## amorphous AlF3, reaction Al* + 3 F* + 2 H(Me2amd)(g) → Al vacancy + AlF(Me2amd)2(g) + 2 HF(g) (Me2amd = N,N'-dimethylacetamidinate) at a top Al atom (originally bonded to 5 F), 1.39 nm² cell
HSE06-D3(BJ)//r2SCAN+rVV10 results
remark: r2SCAN+rVV10 missed its lab check on which materials etch; one site of one small amorphous model
overall reaction energy per removed atom: 4.00 eV

## wz-ZnO with a cation-site Cd concentration of 25%, (0001) film, -2% biaxial strain, one Zn36Cd12O48 SQS
LDA results
remark: not checked against measurements
a-axis lattice parameter: 3.212 Å
lattice parameter c: 5.382 Å

## EtOH adsorbed on a free monolayer of WSe2, non-dissociative adsorption, θ = 0.66 nm⁻²
r2SCAN+rVV10 results
remark: not checked against measurements
electronic adsorption energy ΔE_ads, exothermic negative: -0.29 eV

## Al2O3 on Al0.25Ga0.75N(0001), O atom (bonded to 2 Al at 1.71 to 1.72 Å with an angle of 141°; 5.7 Å from the defect's centre; 1.5 Å into the amorphous Al2O3 from the interface at the N face (000-1) of Al0.25Ga0.75N) at an O vacancy (charge 0; 2.9 Å into the amorphous Al2O3 from the interface at the N face (000-1) of Al0.25Ga0.75N) in a stack
HSE06 ΔSCF results
remark: atoms' shifts narrowly missed their lab check; one small model of the interface; the glass has partly ordered
defect-induced shift in the O 1s binding energy of the same atom: -0.04 eV